Zn2SnGeN4 (I-4) was studied in r2SCAN meta-GGA, where its magnetic moment per atom equals 0.00 μB/atom.

Ag2GaBTe4 (I-4) was studied in HSE06 hybrid DFT, where its magnetic moment per atom equals 0.00 μB/atom.

Within r2SCAN meta-GGA, Nb4 Ta4 W1 (I4/mmm) is found to have a bulk modulus B_0 of 201 GPa.

Pb2 Se3 (C2/m) (no spin) was studied in rev-vdW-DF2, where its ρ_calc equals 7.40 g cm⁻³ and its electronic density of states at the Fermi level N(E_F) equals 0.038 per eV per atom.

beta-MoB2 (R-3m) was studied in r2SCAN meta-GGA, where its r2SCAN square-wire resistivity ρ (w = 8 nm, T = 300 K, any SOC correction included) equals 11.5 μΩ-cm, its electron Drude lifetime τ_D at T = 300 K from r2SCAN, with spin–orbit correction if any equals 12.6 fs, its ρ_ph(77 K) from Ziman's formula (r2SCAN, with any SOC correction) equals 0.66 μΩ-cm, its plasma frequency (r2SCAN, with any SOC correction) equals 6.29 eV, its temperature coefficient of the phonon-limited resistivity at 300 K (r2SCAN, with any spin-orbit correction) equals 0.459 % per K and its r2SCAN electrical resistivity anisotropy ratio (max/min, including any SOC correction) equals 2.05.

TiVO4 (Cmmm) was studied in r²SCAN+U, with HSE06's ε∞, where its highest zone-centre vibrational frequency including the LO shift equals 863 1/cm.

Ba2 Hg1 (I4/mmm) was studied in vdW-DF3-opt2, where its formation energy per atom equals -0.43 eV per atom.

As1 Mg2 P3 Sn2 (C2) was studied in r²SCANh, of the electrons alone, at long wavelengths, where its optical anisotropy Δn equals 0.097 and its refraction index equals 2.831.